DFT results

rev-vdW-DF2//r²SCAN+rVV10 gives tricarbonyl(trimethylenemethane)ruthenium adsorbed on (101) face of α-cristobalite (SiO₂) bearing 4.9 silicon–hydrogen bonds per square nanometer (supercell area of 1.63 nm²) (remark: not checked against measurements) an energy of molecular adsorption, with negative values meaning bound of -0.35 eV.